PBE gives the (110) L21 Ni2MnSn surface (8.4-Å-thick slab) a density of states within about 0.2 eV of the Fermi level of 0.623 states/eV per atom, a spin polarisation near the Fermi level of -30.04 % and a largest spin moment on one atom of 4.036 μB.
PBE gives neutral oxygen at an interstitial site in Co2 Ni1 Si6 (space group C2/m, #12) (supercell of 36 atoms) a largest shift of a host atom of 0.325 Å.